{"formula": "α-cristobalite SiO2 (101) with silanol number α_OH = 4.9 nm⁻² (single silanols)", "case": "C atom (in C2F4; bonded to 2 F and C, and to O of the surface) of reacted C2F4 (turned into C2HF4O (with OH from the slab, on Si)), surface coverage 0.61 nm⁻²", "xc": "HSE06 ΔSCF on r2SCAN+rVV10 geometries", "remark": "not checked against measurements; other products may be lower", "chemical shift ΔE_b of the carbon 1s binding energy relative to carbon bonded to 2 fluorine atoms and to carbon in C2F4 vapour [eV]": 0.72}